crystal  symmetry  case  method  cell volume per atom [A^3/atom]
SnPb3Se4  R-3m, No. 166  -2% biaxial strain in the (0001) plane  r²SCAN  28.3